DFT results

- Sn2GeSSe5 (Cm), sheet, 2 layers: HSE06@PBE (remark: doubtful) electron affinity 5.34 eV
- HgCdTe$_2$ (R3m), (11$\bar{2}$0)-oriented surface, t$_{film}$ = 6.9 Å: PBE+D3(BJ) electron affinity 3.59 eV
- CdPbTe$_2$ (R3m), 2D slab, thickness of 2 layers: LDA (remark: doubtful) electron affinity 4.42 eV
- BiSb$_3$Se$_4$Te$_2$, 2D slab: PBEsol electron affinity 4.87 eV